Simulation summary

crystal & symmetry & system & method & remark & result & experiment \\
\hline
monoclinic Hg$_{6}$S$_{2}$Se$_{3}$Te & No. 5 & - & PBEsol & - & volume 28.6 Å³/atom & - \\
orthorhombic Ca$_{2}$Mn$_{3}$O$_{7}$Y & No. 47 & - & PBE+U & - & volume 13.4 Å³/atom & - \\
Pd2MnO4 & I41/amd & - & PBE+U & - & net magnetic moment 0.45 μB/atom & - \\
half-Heusler BiDyPt & - & +1% biaxial strain parallel to (001), zero out-of-plane strain & AM05+U & doubtful: the cells may be in different spin or electronic states, so their differences needn't come from the stated change & net magnetic moment 1.67 μB/atom & - \\
monoclinic Ge$_{3}$SSe$_{3}$Sn & No. 6 & +1.5% uniaxial strain parallel to [001] & rev-vdW-DF2 & - & volume 24.0 Å³/atom & - \\
cubic Mg$_{3}$P$_{2}$ & No. 224 & - & PBE+D3 & - & computed smallest direct gap 1.198 eV & Mg3P2 (Ia-3): band gap = 1.6 eV (approximate value) \\
cubic F$_{2}$Pb & No. 225 & (001) in-plane biaxial strain of +1.2% & PBE & doubtful & hole mass (harmonic mean over directions) 4.574 m_e & - \\
SnTeSe & Cm & - & MACE-MPA-0 (machine-learned potential) & - & volume 31.1 Å³/atom & - \\
monoclinic InLa$_{2}$O$_{6}$Sc & No. 14 & - & PBEsol & - & shear modulus (Hill average) 69.98 GPa; Young's modulus (Hill average) 183.4 GPa & - \\
rhombohedral C$_{5}$Hf$_{3}$VW & No. 160 & - & SCAN & - & density of states within about 0.2 eV of the Fermi level 0.311 states/eV per atom & - \\
tetragonal O$_{4}$TaTi & No. 119 & - & PBE & - & volume 12.7 Å³/atom & - \\
SnSi4CGe4 & Cm & -0.8% biaxial strain in the (001) plane & PET-MAD-S 1.6 (machine-learned potential) & - & energy relative to the unstrained cell 1.433 meV/atom; mean in-plane stress, positive in tension -1.428 GPa & - \\